| Formula | Symmetry | System | Functional | Result |
|---|---|---|---|---|
| AuCuSn2 | P-3m1 | biaxial ε∥ = -0.8%, (0001) plane | LDA | density of electronic states g(E) within roughly 0.2 eV on either side of the Fermi level 0.307 states/eV per atom; average band velocity magnitude at EF 11.67 10⁵ m/s; strain energy per atom 1.399 meV/atom; avg. in-plane stress (+ = tension) -1.468 GPa |
| Mo3Ir3Ge2Si | P-6 | at the lattice parameters of Mo3Co3Ge2Si | PBEsol | density of electronic states g(E) within roughly 0.2 eV on either side of the Fermi level 0.815 states/eV per atom |